Within transition-state theory on rev-vdW-DF2//r2SCAN+rVV10 (no better than guessing on published processes), the initial uptake of dicarbonyl(methylcyclopentadienyl)(nitrosyl)molybdenum after the inhibitor butanethiol (100 Pa; a layer with a one-molecule gap in each cell wherever it stays) on bare TiN(100) vs. amorphous SiO2 (4.1 OH nm⁻²) (precursor at 10 Pa) (remark: this method missed its lab check on sticking probabilities; first steps on ideal surfaces, not a film's selectivity; one patch of a glass that a learned potential made; the limits are for a further step that takes 1 s or no time; the slab has a lower form; this approach missed its lab check on selectivity; uptake on TiN(100) is rough) is found to have a lower limit of log10(uptake rate on TiN(100) / uptake rate on SiO2) at 250 °C of -12.9, a lower limit of log10(uptake rate on TiN(100) / uptake rate on SiO2) at 350 °C of -12.2, an upper bound on log10(r_TiN(100)/r_SiO2) at 250 °C of -11.7 and an upper bound on log10(r_TiN(100)/r_SiO2) at 350 °C of -10.2.